RPBE ΔSCF on r2SCAN+rVV10 geometries gives a Cl atom (in Cl2Mo; bonded to Mo, and to Co of the surface; one of 2 alike) of the adsorbed product of the step MoCl3* → MoCl2* + Cl* (earlier: MoCl5 dissociates at its bond to Cl, then the fragment gives Cl to the face) on Co(0001) (clean surface) (adsorbed at a surface density of 1.19 × 10¹⁴ per cm²) (remark: its lab check passed, but had no case like this; the product may have lower forms) a Cl 2p3/2 core-level binding energy (CLBE, Fermi-level reference, aligned to one measured peak) of 198.65 eV. r2SCAN ΔSCF on r2SCAN+rVV10 geometries predicts that a Cl atom (in ClF; bonded to F, and to Pt of the surface) of reacted ClF3 (split into ClF (on Pt) and 2 × F (on Pt)) on Pt(111) (clean surface) (adsorbed at a surface density of 0.94 × 10¹⁴ per cm²) (remark: its lab check passed, but had no case like this; other products may be lower) has a Cl 2p3/2 core-level binding energy (CLBE, Fermi-level reference, aligned to one measured peak) of 199.46 eV. r2SCAN ΔSCF on r2SCAN+rVV10 geometries predicts that a Cl atom (bonded to Hf of the surface) of reacted SiH3Cl (split into SiH3 (on O) and Cl (on Hf)) on HfO₂ (amorphous, 6.7 surface OH per nm²) (adsorbed at a surface density of 0.84 × 10¹⁴ per cm²) (remark: its lab check passed, but had no case like this; one small patch, and a learned potential made the glass; other products may be lower) has a Cl 2p3/2 binding energy (referenced to the vacuum level of the adsorbate-free surface, calibrated to one measured line) of 202.79 eV. r2SCAN ΔSCF on r2SCAN+rVV10 geometries predicts that a Cl atom (in Cl2Si; bonded to Si; accepting an H bond from O; one of 2 alike) of the adsorbed product of the step O-H* + O-SiCl3* → (O)2SiCl2* + HCl (earlier: SiCl4 binds at O-H and loses Cl as HCl) on silanol-terminated SiO₂ (α-cristobalite, (101) face) with 4.9 single ≡Si–OH sites per nm² (adsorbed at a surface density of 0.61 × 10¹⁴ per cm²) (remark: its lab check passed, but had no case like this; the product may have lower forms) has a Cl 2p3/2 binding energy (referenced to the vacuum level of the adsorbate-free surface, calibrated to one measured line) of 206.45 eV.